{"compound": "BaV2F8", "space_group": "C2/m", "method": "r2SCAN + SOC", "magnetic anisotropy constant [MJ/m³]": 0.071, "magnetic anisotropy energy [meV per magnetic atom]": 0.033}
{"compound": "Mn2Co4Zn3", "space_group": "P-3m1", "method": "r2SCAN + SOC", "magnetic anisotropy constant [MJ/m³]": -1.22, "magnetic anisotropy energy [meV per magnetic atom]": -0.14}